[PBE] orthorhombic PtSi (Pnma), (100) surface, 5.7 Å film: work function = 5.07 eV; vs measured: PtSi (Pnma): work function 5.4 eV (approximate mid-value of reported values)
[PBEsol] WIrO4 (Cmmm), (100) surface, 13.1 Å film: work function = 5.67 eV
[WC] TaAl(11-20) surface (P-6m2), 8.8 Å slab: work function = 3.96 eV
[r²SCAN+rVV10] Fe2CoNi (Cm), (010) surface, 7.5 Å film: work function = 4.23 eV
[PBE] TiReSi(10-10) surface (P-62m), 19.7 Å slab: work function = 4.51 eV
[PBEsol] vanadium monoselenide(11-20) surface (P63/mmc), 5.5 Å slab (remark: not the ground state): work function = 4.39 eV
[rev-vdW-DF2] SnZnSe2 (R3m), isolated sheet, N = 4 layers (remark: doubtful): work function = 6.27 eV
[PBEsol] NiCu(11-20) surface (P-6m2), 7.4 Å slab: work function = 4.58 eV
[PBE] TiSn2Se6, As substituting for Se (next to 3 Sn) in a sheet, 1 in 18: work function = 5.99 eV
[PBEsol] VPtNi (Imm2), (010) surface, 7.3 Å film: work function = 4.65 eV
[r2SCAN] Hf2CO (R-3m), (10-10) surface, 3.7 Å film: work function = 3.87 eV
[PBE] TiAu4(110) surface (I4/m), 13.6 Å slab: work function = 5.00 eV
[rev-vdW-DF2] 3R-niobium disulfide, isolated sheet, N = 2 layers: work function = 6.30 eV
[LDA] SrAg2As2 (P4/nmm), (100) surface, 11.0 Å film: work function = 4.35 eV
[PBE] HfVS4 (C2/m), isolated sheet, 1L: work function = 5.86 eV
[PBE+D3(BJ)] TaMoSe4 (Cm), isolated sheet, 1L: work function = 5.39 eV